- CoRbCs$_{2}$F$_{6}$ (space group P-1): PBE+U ΔE$_{f}$ -2.77 eV atom⁻¹
- GaCuSe$_{2}$ (space group P4/mmm): r2SCAN meta-GGA (remark: doubtful: it includes the strain energy of another functional's geometry) ΔE$_{f}$ -0.29 eV atom⁻¹; vs expt.: GaCuSe2 (I-42d): formation enthalpy -316.6 kJ/mol
- ZrGeO$_{4}$ (space group Cmmm): DFT (PBE) ΔE$_{f}$ -2.44 eV atom⁻¹
- ZnHg$_{2}$BeTe$_{4}$ (space group Pmm2): SevenNet-0 (machine-learned potential) ΔE$_{f}$ -0.29 eV atom⁻¹
- Zn$_{3}$Cd$_{2}$Mg$_{3}$O$_{8}$ (space group P3m1): DFT (PBE) ΔE$_{f}$ -1.73 eV atom⁻¹
- C$_{2}$GeSi$_{5}$ (space group Cm): DFT-LDA (remark: doubtful: it includes the strain energy of another functional's geometry) ΔE$_{f}$ 0.45 eV atom⁻¹
- RuHfLaKO$_{6}$ (space group F-43m): vdW-DF-cx (remark: doubtful: it includes the strain energy of another functional's geometry) ΔE$_{f}$ -2.69 eV atom⁻¹
- RuNbO4 (space group Cmmm): AM05 (remark: doubtful: it includes the strain energy of another functional's geometry) ΔE$_{f}$ -1.76 eV atom⁻¹
- AlYSc$_{4}$N$_{6}$ (space group C2): DFT (PBE) ΔE$_{f}$ -1.63 eV atom⁻¹
- InNaO (space group P4/mmm): DFT (PBEsol) ΔE$_{f}$ -0.96 eV atom⁻¹
- GaInNAs (space group Cm): r2SCAN meta-GGA ΔE$_{f}$ -0.13 eV atom⁻¹
- Ga$_{2}$PSb (space group P-4m2): r2SCAN meta-GGA ΔE$_{f}$ -0.30 eV atom⁻¹
- AlCo$_{8}$Ta$_{3}$ (space group C2/m): SCAN (remark: doubtful: it includes the strain energy of another functional's geometry) ΔE$_{f}$ -0.19 eV atom⁻¹
- Cu$_{5}$Ni$_{5}$La$_{2}$ (space group Amm2): optB88-vdW (remark: doubtful: it includes the strain energy of another functional's geometry) ΔE$_{f}$ -0.27 eV atom⁻¹
- MoAl$_{2}$ (space group P-3m1): PET-OMAD-S (machine-learned potential) ΔE$_{f}$ -0.15 eV atom⁻¹
- CdCo$_{5}$O$_{8}$ (space group F-43m): PBE+U ΔE$_{f}$ -1.35 eV atom⁻¹
- AlSc$_{3}$N$_{4}$ (space group C2/m): r2SCAN meta-GGA ΔE$_{f}$ -1.94 eV atom⁻¹
- CdSn3Te4 (space group Pm-3m): DFT (PBE) ΔE$_{f}$ -0.29 eV atom⁻¹
- SnWSe4 (space group P2/m): MACE-MPA-0 (machine-learned potential) (remark: doubtful: it includes the strain energy of another functional's geometry) ΔE$_{f}$ -0.24 eV atom⁻¹
- SnPbP$_{2}$ (space group R3m): r2SCAN meta-GGA (remark: doubtful: it includes the strain energy of another functional's geometry) ΔE$_{f}$ 0.03 eV atom⁻¹
- Al8P3NAs4 (space group R3m): revPBE ΔE$_{f}$ -0.53 eV atom⁻¹
- RuFe (space group Fd-3m): DFT (PBEsol) (remark: not the ground state) ΔE$_{f}$ 0.17 eV atom⁻¹
- Al$_{2}$Ga$_{5}$InN$_{8}$ (space group Cm): r2SCAN meta-GGA (remark: doubtful: it includes the strain energy of another functional's geometry) ΔE$_{f}$ -0.76 eV atom⁻¹
- Ge2Ga2O5 (space group P-3m1): MACE-MPA-0 (machine-learned potential) (remark: doubtful: it includes the strain energy of another functional's geometry) ΔE$_{f}$ -1.32 eV atom⁻¹